Computed values

compound	space group	case	functional	remark	axial hyperfine parameter b for ¹⁸³W (with A∥ = a + 2b) [MHz]
monoclinic HfO2	P2_1/c	Sc(Hf)-W(Hf), charge -1, spin 1, about C1 symmetry, nucleus: W with 7 O at 1.99 to 2.21 Å, part of the defect and with the most spin	PBEsol on HSE06 geometries	transition-metal guests' couplings missed their lab check; the orbital term is left out, and may be large; the isotropic part lacks core polarization	10.1